First-principles data

Within r²SCAN+D3, cubic lithium iodide is found to have a highest zone-centre mode frequency (LO/TO splitting included) of 287 cm^-1 and a LO phonon frequency at Γ of 287 cm^-1.